Calculated properties

formula; symmetry; case; theory; result
gamma-Ca2SiO4; Pnma; +1% biaxial strain in the (100) plane; PBEsol; me* 0.54 mₑ
Zr4NbO10; Immm; -; r2SCAN+D3(BJ)-ATM; V/N 10.8 Å³ per atom
monoclinic Ge₈S₃Se₂Te₃; C2/m; -; SevenNet-l3i5 (machine-learned potential); B0 36 GPa
Sc3InGa2N6; C2/c; -; r2SCAN; V/N 11.0 Å³ per atom
tetragonal PbS₂; I4/mcm; under biaxial strain of -0.5% in the (100) plane; r2SCAN; V/N 23.7 Å³ per atom
trigonal Zr₂Nb₄C₃N₃; P3m1; under biaxial strain of +2.4% in the (10-10) plane; r2SCAN; electronic density of states near the Fermi level (within about 0.4 eV) 0.298 states/eV per atom
antifluorite K₂Se; Fm-3m; under biaxial strain of +3% in the (001) plane; PBEsol; computed minimum vertical band gap 2.105 eV
orthorhombic ZrV₄N₅; Immm; ε_[100] = +2.4%, uniaxial; PBEsol; V/N 9.3 Å³ per atom